Simulation summary

compound; symmetry; theory; remark; energy relative to the composition-weighted average of KPb2 and KP2 in their Fd-3m forms [meV atom⁻¹]
KPbP; Imma; LDA; doubtful: the cell and its end members may not have kept one structure; -15.85
K2Pb3P; R-3m; LDA; doubtful: the cell and its end members may not have kept one structure; -17.48